Calculated properties

[DFT (r2SCAN)] oxygen vacancy with incorporated hydrogen near the interface between amorphous Al2O3 and the amorphous SiO2 beneath it, at a depth of 1.2 Å in amorphous Al2O3 from interface 2 (remark: one site in one model; shallow levels aren't counted; the passivant doesn't stay bonded at the defect; includes a wider rearrangement of the stack): most stable defect charge state with the Fermi energy at the amorphous Al2O3 valence-band edge = 3 e, most stable charge state when E_F lies at the CBM of a-Al2O3 = -1 e